| Compound | Symmetry | Functional | Elastic Debye temperature [K] |
|---|---|---|---|
| MgSc<sub>2</sub>Se<sub>6</sub>Si | R-3 | r²SCAN | 291.7 |
| In<sub>6</sub>N<sub>2</sub>P<sub>3</sub>Sb | Pm | PET-OMat-S (machine-learned potential) | 268.9 |